Calculated properties

When gallium nitride (space group P42/mnm) is calculated with GGA-PBEsol, the E − EWZ is 56.98 meV per atom.

When wurtzite cadmium oxide (Cmc2₁ starting structure) is calculated with vdW-DF3-opt2, the E − EWZ is 0.000 meV per atom.